DFT results

We ran MACE-MPA-0 (machine-learned potential) on tetragonal SnRuSr2O6 (I4/m) (+0.8% equibiaxial strain in (001)) and found that its energy relative to the unstrained structure is 1.132 meV atom⁻¹ and its half-trace of the in-plane stress tensor (compression negative) is 1.684 GPa.
We ran DFT-PBEsol on hexagonal Co4LuB (P6/mmm) and found that its volume per atom is 11.6 A^3/atom.
We ran HSEsol on a freestanding sheet of ZrS2 and found that its ionization potential (IP) is 6.96 eV.
When orthorhombic WTiSi4 (Amm2) is calculated with DFT-PBE (remark: doubtful: it includes the strain energy of another functional's geometry), the formation energy is -0.21 eV atom⁻¹.